DFT results

| Crystal | System | Theory | Remark | ¹⁷O NMR quadrupolar coupling parameter C_Q [MHz] |
|---|---|---|---|---|
| amorphous In-Ga-Zn oxide (In:Ga:Zn = 1:1:2) | O atom (bonded to 2 In, 1 Ga and 1 Zn at 1.88 to 2.22 Å), defect-free, quenched sample 7 | HSE06 on r²SCAN geometries | such values missed their lab check; a learned potential made the glass | -2.19 |